First-principles data

Crystal	Symmetry	System	Functional	Remark	Volume [Å³ per atom]
C4 Nb2 Si1 Zr1	R3m	-	r²SCAN	-	11.0
Ba1 F6 Pb1 Sr1	Imm2	uniaxially strained by +2% along [100]	r²SCAN	-	17.8
Hg1 Se2 Te2 Zn3	R3m	-	GGA-PBEsol	-	26.7
Co1 Pb2	C2/m	-	r²SCAN	doubtful	22.7
Pb13 Si1 Sn2	P3m1	-	r²SCAN	-	39.5
Bi1 In1 O1 S2	P4/nmm	-	r2SCAN+D3(BJ)	-	19.7
Cl3 Co1 I1 Mn1	P1	-	GGA-PBEsol	not the ground state	29.7
Li3 P1 S1 Se3	Cm	-	HSE	-	22.0
F2 O3 Te2	P-1	uniaxially strained by +1.2% along [100]	rev-vdW-DF2	-	14.3
Ag1 Mg5	I4/mcm	-	GGA-PBEsol	-	22.2
C2 Ga2 Ti1 Zr5	Amm2	-	SCAN+rVV10	-	17.1
Al3 As1 N2	Cmc21	(001)-plane biaxial strain: +1.5%	GGA-PBEsol	-	13.7